DFT results

We ran LDA on the (100) surface of W3Ge2Si4 in C2/m (11.8 Å film) and found that its calculated band gap is 0.00 eV.

We ran GGA-PBE on SnBiSbTe₄ in R3m and found that its calculated band gap is 0.29 eV.